Computed values

Compound	System	Method	Re-Cl distance (bond that the reaction breaks) [Å]	Re-Cl Mayer bond order (bond that the reaction breaks)	B-H distance (bond that the reaction breaks) [Å]	B-H Mayer bond order (bond that the reaction breaks)	Re-H distance (bond that the reaction forms) [Å]	Re-H Mayer bond order (bond that the reaction forms)
complex of ReHCl<sub>4</sub> with BH<sub>2</sub>Cl formed when ReCl<sub>5</sub> and BH<sub>3</sub> exchange ligands in the gas phase	in the S = 1 spin state	ωB97X-D3(BJ)	3.78	0.04	2.51	0.00	1.63	0.91